First-principles data

- AsTeCl (P6_3mc, #186): LDA (remark: without LO-TO splitting) maximum zone-center phonon frequency (no LO-TO splitting) 263 cm^-1
- Ga2In3AsSb4 (Imm2, #44): PBEsol (remark: without LO-TO splitting) maximum zone-center phonon frequency (no LO-TO splitting) 213 cm^-1